Calculated properties

Task: estimate the DFT-r2SCAN result for the (100) surface of KSnH [Ama2] (slab thickness = 7.0 Å).
Answer: conduction band minimum below the vacuum level 1.34 eV

Q: What does DFT-PBEsol give for the neutral titanium vacancy (13-fold site) in HfTi<sub>4</sub>N [P-1] (36-atom supercell, elemental reference states)?
A: The formation enthalpy is 3.11 eV.

Q: What does DFT-HSE06 give for a (10-10) film of Ti<sub>6</sub>Bi<sub>2</sub>P (thickness t ≈ 12 Å (ordered-cell indices), Sc substitution at the outermost Ti sites)?
A: The density of states N(E) averaged over approximately E<sub>F</sub> ± 0.2 eV is 0.386 states/eV per atom, the degree of spin polarisation around E<sub>F</sub> is 15.17 % and the largest local magnetic moment (spin contribution) is 0.674 μ_B.

Q: What does DFT-HSE06 give for a (010) film of Mg<sub>3</sub>In<sub>2</sub>Ga (t<sub>film</sub> ≈ 14 Å, surface ∥ parent {110}_tet)?
A: The work function Φ is 3.86 eV.

Task: estimate the r2SCAN+D3(BJ) result for a sheet of BiSF [Pnma] (1 ML).
Answer: conduction band minimum below the vacuum level 3.80 eV

Task: estimate the MS-PBEl result for TiV<sub>3</sub>S<sub>8</sub> [Immm] (remark: doubtful: it includes the strain energy of another functional's geometry).
Answer: enthalpy of formation -0.75 eV atom⁻¹

Q: What does r2SCAN+D3(BJ) give for Cs<sub>3</sub>KH<sub>4</sub>S<sub>2</sub>Se<sub>2</sub> [P1]?
A: The electron band mass is 0.40 m0.

Task: estimate the SevenNet-l3i5 (machine-learned potential) result for a bismuth dopant on an antimony site (site 3 of 4) in HgGa<sub>4</sub>Sb<sub>4</sub>Te [R3m] (1/16 substitution).
Answer: ΔE<sub>sub</sub> 0.31 eV

Q: What does optB86b-vdW give for an antimony dopant on a silicon site in wurtzite-stannite Cu<sub>2</sub>ZnSiSe<sub>4</sub> (1/4 substitution) (remark: doubtful: the moment doesn't fit the electron count, so bands are partly filled on this k-mesh)?
A: The total spin magnetic moment of the cell is 0.591 μ_B and the largest local magnetic moment (spin contribution) is 0.068 μ_B.

Task: estimate the DFT-r2SCAN result for the neutral gold vacancy (10-fold site) in Au<sub>7</sub>GaSn<sub>2</sub>Sb<sub>2</sub> [I4/mmm] (24-atom supercell, elemental reference states).
Answer: formation enthalpy -0.03 eV

Task: estimate the PET-OMat-S (machine-learned potential) result for a silver dopant on a copper site (site 3 of 3) in PdCu<sub>6</sub> [R-3m] (1/24 substitution).
Answer: ΔE<sub>sub</sub> 0.22 eV

Q: What does EAM (force field) give for the (101) surface of Co<sub>2</sub>Pt<sub>2</sub>Ni<sub>3</sub> [I4/mmm] (slab thickness = 7.8 Å)?
A: The surface energy is 2.29 J m-2.

Task: estimate the HSEsol result for the (001) surface of Zr<sub>2</sub>Ti<sub>2</sub>C<sub>3</sub> [C2/m] (slab thickness = 10.5 Å).
Answer: theoretical band gap 0.00 eV

Q: What does DFT-HSE06 give for the neutral oxygen vacancy (site 5 of 5) in Mg<sub>2</sub>AsPO<sub>7</sub> [Cm] (55-atom supercell, elemental reference states)?
A: The formation enthalpy is 2.39 eV.

Task: estimate the DFT-r2SCAN result for the (10-10) surface of CdGa<sub>2</sub>HfO<sub>6</sub> [P-3m1] (slab thickness = 11.9 Å).
Answer: conduction band minimum below the vacuum level 4.05 eV

Q: What does DFT-PBEsol give for PrIrGe [Pnma]?
A: The length of lattice vector a is 7.329 Å, the unit cell dimension b is 4.374 Å, the lattice parameter c is 7.029 Å, the density is 11.96 g cm⁻³, the mean nearest-neighbour distance is 2.674 Å and the shortest interatomic contact is 2.510 Å.

Q: What does DFT-PBEsol give for a (001) film of NiBiSe (ca. 9 Å thick, outermost bismuth exchanged for indium)?
A: The theoretical band gap is 0.00 eV.

Task: estimate the OFR2 result for Ba<sub>2</sub>NiPd<sub>3</sub>P<sub>8</sub> [P-4m2].
Answer: density of states N(E) averaged over approximately E<sub>F</sub> ± 0.4 eV 0.325 states/eV per atom

Task: estimate the DFT-r2SCAN result for the (100) surface of Pt<sub>4</sub>Zn<sub>3</sub>Ga [I4/mmm] (slab thickness = 10.0 Å).
Answer: work function Φ 4.78 eV

Task: estimate the r2SCAN+D3(BJ) result for a germanium dopant on a gallium site (next to 1 In and 3 Se) in InGaSSe [R3m] (1/8 substitution).
Answer: length of lattice vector a 3.816 Å, lattice parameter c 48.62 Å, mean distance between the dopant and its 4 nearest neighbours 2.579 Å and relative change in mean atomic volume 0.840 %

Q: What does DFT-HSE06 give for the (100) surface of Ba<sub>2</sub>Au<sub>2</sub>Sn [Immm] (slab thickness = 4.8 Å)?
A: The theoretical band gap is 0.37 eV.

Q: What does DFT-HSE06 give for the (110) surface of Sr<sub>2</sub>Pd<sub>3</sub> [Cmce] (slab thickness = 9.7 Å)?
A: The density of states N(E) averaged over approximately E<sub>F</sub> ± 0.2 eV is 0.257 states/eV per atom.

Q: What does OFR2 give for NiPSe3 [R-3] (remark: not the ground state)?
A: The magnetization M is 0.40 μB per atom.

Task: estimate the DFT-PBEsol result for Pd8ON15 [P1] (middle pair).
Answer: defect pairing energy (negative when pairing is favourable) -0.012 eV